Computed values

SevenNet-0 (machine-learned potential) run on MgYIr2In2 (P-3m1) (remark: doubtful: it relaxed to a cell whose proportions differ from the given one's by over 8%) finished: lowest zone-centre optic mode frequency (negative when imaginary) = 49.82 cm-1
HSE06+D3(BJ) run on WV3S8 (P-6m2), lattice fixed to that of WMo3S8 finished: lowest zone-centre optic mode frequency (negative when imaginary) = 23.13 cm-1
DFT-HSE06 run on Cd5SSeTe3 (R3m) finished: lowest zone-centre optic mode frequency (negative when imaginary) = 22.53 cm-1
PET-OMAD-S (machine-learned potential) run on Ti3AlCN (P-3m1) finished: lowest zone-centre optic mode frequency (negative when imaginary) = 74.55 cm-1